Computed values

r2SCAN gives an O atom (bonded to 2 Ga and 2 Zn at 1.88 to 2.26 Å) in amorphous InGaZnO4 (defect-free, melt-quenched sample 5) (remark: such values missed their lab check; a learned potential made the glass) a ¹⁷O quadrupolar coupling constant C_Q of -3.40 MHz and an asymmetry parameter of the nuclear quadrupole interaction of 0.88.